Computed values

compound	symmetry	case	functional	remark	result
NO adsorbed on Ru(0001) precovered with 1.9 chd per nm²	-	1.59 nm² cell, chd: 1,3-cyclohexadiene	rev-vdW-DF2	-	d_min(N–Ru), adsorbate N to surface Ru 2.02 angstrom; r(N–O) within the adsorbate 1.25 angstrom
magnesium oxide (MgO)	#225	Ni_Mg defect, charge +2, atom: Mg with 6 O at 2.04 to 2.35 Å, 4.3 Å from the defect	r2SCAN ΔSCF	such values missed their lab check, which had only other elements; the frozen core may make Mg's shifts 10 to 20% too large	Mg 2p binding energy shift with respect to the pristine bulk 0.79 eV; initial-state component of the magnesium 2p XPS chemical shift, referenced to the defect-free host 0.82 eV; final-state relaxation contribution to the Mg 2p BE shift from the perfect-lattice value -0.03 eV
zinc-blende SiGe	-	P_Ge-B_Ge pair, an ordered alloy, charge 0, Cs symmetry, atom: the defect's B, with 4 Si as neighbours	r²SCAN	-	on-site IFC along the stiffest principal axis (rest of the lattice fixed) 12.4 eV/Å²; middle eigenvalue of the on-site force-constant matrix with all other atoms held fixed 12.1 eV/Å²; self-force constant along the softest principal axis with the rest of the lattice frozen 11.0 eV/Å²
GaN(10-10) with one NH2 on each surface Ga atom and one H on each surface N atom	-	C atom (in C6H18HfN3; bonded to 3 H and N; one of 6 alike) of the adsorbed product of the step N-H* + Hf(NMe2)4 → N-Hf(NMe2)3* + HNMe2, at a coverage of 1.01/nm²	PBEsol ΔSCF on r2SCAN+rVV10 geometries	its lab check passed, but had no case like this; the product may have lower forms	BE(C 1s) relative to E_vac of the surface prior to adsorption (single-line experimental calibration) 289.34 eV
the gas-phase oxidative addition Rh(EtCp) + CH4 → RhH(EtCp)(CH3)	-	-	transition-state theory with Eckart tunneling on ωB97M-V//ωB97X-D3(BJ)	this method missed its lab check on rates; needs a change of spin, so may be far slower; may be far slower at low pressure; a path in another spin may be far faster	log10 of the singlet-channel reaction efficiency k/k_coll at 100 °C in the high-pressure limit -5.8; log10 of the singlet-channel reaction efficiency k/k_coll at 200 °C in the high-pressure limit -5.5; log10 of the singlet-channel reaction efficiency k/k_coll at 300 °C in the high-pressure limit -5.3; log10 of the singlet-channel reaction efficiency k/k_coll at 400 °C in the high-pressure limit -5.2
2H-MoSe2 (P63/mmc) with V on 4.17% of the Mo sites (6.7×10²⁰ cm⁻³)	-	bulk layered crystal, periodic array of neutral dopants, at the undoped r2SCAN+rVV10 lattice, no spin-orbit coupling	HSE06 on r2SCAN+rVV10 geometries	this method missed its lab check	optical effective mass of the undoped host at the same hole concentration in the rigid-band approximation 0.911 m_e; unscreened plasma energy of the undoped host in the rigid-band approximation at the same hole concentration 1.01 eV
reaction [CH3][N]1[SiH2]2[N]([CH3])[C]12[CH3]* → cyclo[C(CH3)N(CH3)SiH2N(CH3)]* on Ni/Si-terminated NiSi(010) (axes b < a < c)	-	-	rev-vdW-DF2	further bonds break past the saddle	TS Si···C distance (bond cleavage) 2.51 angstrom; absolute value of the transition-state imaginary frequency, frozen slab 322 cm^-1; Q_ads^TS (Bader, net) -0.87 e; ZPE difference between transition state and initial state 0.00 eV
interstitial In atom in amorphous hydrogenated silicon carbonitride, a-SiCN:H, containing 21 at.% H	-	lowest-energy site per supercell, averaged over supercells	HSE06 on r2SCAN geometries	not checked against measurements; the glass is a bond-switching model; the guest binds to a flaw of the glass in some cells	(3+/+) CTL above the VBM 0.69 eV
beta-Ga2O3	-	Se_O defect, oxygen site having 3 gallium neighbours, mean distance 1.91 Å, excess of spin-up over spin-down worth 0 μB at charge +4 and 1 μB at charge +3, charge +4 relaxed to a metastable form	r²SCAN	it has rearranged away from the named sites; one charge is never the lowest (negative U); an unsure charge correction; from an extrapolated curve; such values missed their lab check	relaxation energy in charge state +4, from the equilibrium geometry of charge state +3 1.85 eV; S_HR in charge state +4, from the geometry of charge state +3 39
α-cristobalite SiO2(101) with 4.9 Q3 silanols (single Si-OH) per nm²	-	reaction O-Ni(acac)* + N2H4 → O-Ni(NHNH2)* + Hacac (co-reactant's ligand exchange; following O-H* + Ni(acac)2 → O-Ni(acac)* + Hacac; the grafted Ni is bonded to one O and one OH of the surface), 1.63 nm² surface cell	HSE06-D3(BJ)//r2SCAN+rVV10	not checked against measurements	reactant adsorption energy (negative if bound) -0.94 eV; reaction energy ΔE, separated reactants → separated products 1.57 eV; reaction energy ΔE, separated reactants → separated products, at the most favorable site found 1.26 eV; reaction energy ΔE, separated reactants → adsorbed products (before desorption) 0.26 eV; desorption energy of the volatile product 1.31 eV
hafnon (HfSiO4)	-	V_O-P_Si pair, charge -3, atom: O with 1 P at 1.71 Å and 2 Hf at 2.14 to 2.31 Å, 1.5 Å from the defect	PBEsol ΔSCF on r2SCAN geometries	such values missed their lab check	O 1s binding energy shift with respect to the pristine bulk -1.36 eV
Hf	#194	gallium on a hafnium site at an I2-type (0001) stacking fault	r²SCAN	not checked against measurements	E_seg at the site nearest the fault plane, negative for binding -0.278 eV
the reaction CO* → C* + O* on Mo(110) precovered with 6.2 I per nm²	-	1.12 nm² cell	r2SCAN+rVV10//rev-vdW-DF2	the same calculation in rev-vdW-DF2 missed its lab check on clean surfaces' barriers; the barrier may be too high, as the path starts above the reactants' lowest state	forward activation barrier from the adsorbed reactant 1.24 eV; activation barrier for the back reaction starting from separately adsorbed products 2.74 eV; change in transition-state energy from the clean surface, with both energies relative to the gas 0.65 eV
p(2×1)-O/W(110) (0.5 ML, threefold hollow)	-	N atom (in NH2; bonded to 2 H, and to 2 W of the surface) of the adsorbed product of the step NH3 → NH2* + H* (NH3 dissociates at a bond to H), at a coverage of 0.88/nm²	r2SCAN ΔSCF on r2SCAN+rVV10 geometries	not checked against measurements; the product may have lower forms	XPS chemical shift of N 1s vs. N bonded to 3 H in NH3(g) (adsorbate-free surface work function added) -2.28 eV; initial-state N 1s binding energy shift (vs. N bound to 3 H in gaseous NH3, work function of the adsorbate-free surface added) 1.93 eV; final-state (FS) term of the N 1s CLS (ref. N bound to 3 H in NH3 gas, adsorbate-free surface WF added) -4.21 eV
gas-phase formation of GeH3CH2CH3 and AlH(C2H5)2 from GeH4 and Al(C2H5)3 via ligand exchange	-	-	transition-state theory with Eckart tunneling on PBE0-D3(BJ)//ωB97X-D3(BJ)	not checked against measurements	log10 of the high-pressure-limit rate constant (cm³ molecule⁻¹ s⁻¹) at 100 °C -27.8; log10 of the high-pressure-limit rate constant (cm³ molecule⁻¹ s⁻¹) at 200 °C -24.9; log10 of the high-pressure-limit rate constant (cm³ molecule⁻¹ s⁻¹) at 300 °C -23.0; log10 of the high-pressure-limit rate constant (cm³ molecule⁻¹ s⁻¹) at 400 °C -21.6
tetragonal BaTiO3	-	Bi_Ti defect, under the most favourable growth conditions for the dopant, Δμ_Bi = -1.72 eV and Δμ_Ti = -8.8 eV relative to the elemental phases	r2SCAN with HSE06 band edges	the perfect host is probably unstable at 0 K; not checked against measurements	formation energy at the VBM for charge state +1 -1.00 eV; formation energy at the VBM for charge state 0 1.04 eV; formation energy at the VBM for charge state -1 2.73 eV; defect formation energy at mid-gap 0.66 eV
hydroxylated hexagonal La2O3(0001), with 10.0 OH per nm²	-	surface O atom (bonded to 2 La, and to Zr of the adsorbate; 0.1 Å below the adsorbate-free surface's top heavy atom) beside the adsorbed product of the step O-H* + O-Zr(C5H5)(NMe2)2* → (O)2Zr(C5H5)(NMe2)* + HNMe2 (earlier: ZrCp(NMe2)3 binds at O-H and loses NMe2 as HNMe2), coverage 0.83 per nm²	PBEsol ΔSCF on r2SCAN+rVV10 geometries	its lab check passed, but had no case like this; one of several forms of this termination; the surface is metastable, as it has a lower form; the substrate's O line converged slowly; the product may have lower forms; a little less sure, as it converged slowly	O 1s CLS relative to the substrate component 0.29 eV
wurtzite GaN co-doped with Be (4.17% of cation sites) and Ge (4.17% of cation sites)	-	unstressed, disorder represented by a single Ga44Be2Ge2N48 quasirandom cell	HSE06	not checked against measurements	static dielectric constant perpendicular to c at fixed strain 9.36; static dielectric tensor component ε_33 at fixed strain 10.38
dissociative electron ionisation of an isolated Co(CO)2(NO)(PH3) molecule into Co(CO)2(NO)⁺, neutral PH3 and 2 outgoing electrons	-	-	CCSD(T)//ωB97X-D3(BJ)	not checked against measurements; some of this molecule's thresholds have a large triples correction	thermodynamic threshold (T = 0 K) 9.24 eV
non-crystalline In-Zn oxide of metal composition In:Zn = 1:3	-	O atom (bonded to 1 In and 3 Zn; 3.34 Å from the defect) at an O vacancy with one H 2.1 Å away (charge -1; as H on metal; the missing O was bonded to 2 In and 2 Zn; the metals nearest to the vacant site are Zn at 1.7 Å, In at 2.0 Å, Zn at 2.3 Å, In at 2.6 Å and Zn at 2.6 Å)	LAK on r2SCAN geometries	such values missed their lab check; a learned potential made the glass; it may ionize in a larger cell; metals trap two of the electrons, and in HSE06 such forms are almost never as stable as charge +1	oxygen-17 quadrupolar coupling C_Q 2.41 MHz
one N2 molecule on free-standing monolayer 1H-MoS2 with a through-sheet S divacancy formed by the nearest top and bottom S vacancies	-	at the penetration transition state	r2SCAN+rVV10	the gas bonds to the opening on its way, and may stay there; the molecule can also react with the sheet; within the noise	guest harmonic frequency ω (5th highest mode, fixed sheet) 65 cm^-1
2H-WS2 (P63/mmc) with V on 3.12% of the W sites (5.7×10²⁰ cm⁻³)	-	bulk layered crystal, periodic array of neutral dopants, at the undoped r2SCAN+rVV10 lattice, no spin-orbit coupling	LAK on r2SCAN+rVV10 geometries	the same calculation in HSE06 missed its lab check	hole optical effective mass 0.766 m_e; bare plasma frequency ω_p 1.02 eV
single-layer PtS2 on top of polar single-layer α-In2Se3	-	2×2 on √3×√3R30° cells, polar layer strained, change on switching the dipole from away from PtS2 to toward it	optB86b-vdW	not checked against measurements; sensitive to the choice of valence shells	ΔE per unit area 0.83 meV/Å^2
Al2O3 layer on the (110) surface of In0.5Ga0.5As	-	Al atom (bonded to 1 F at 1.79 Å, 3 O at 1.83 to 1.90 Å and 1 As at 2.51 Å; bonded to the added F; 1.6 Å into the amorphous Al2O3 from the interface) at an As dangling bond (backed by two Ga and one In) with added F (charge -2; 0.7 Å into the amorphous Al2O3 from the interface) in a stack	r2SCAN ΔSCF on HSE06 geometries	atoms' shifts narrowly missed their lab check; one small model of the interface; the alloy is an ordered stand-in; the passivant doesn't stay bonded at the defect; the defect has rebonded away from its first site; the frozen core made Al's shifts 12% off in test molecules	ΔBE (Al 2p, same atom, with defect minus without) -1.30 eV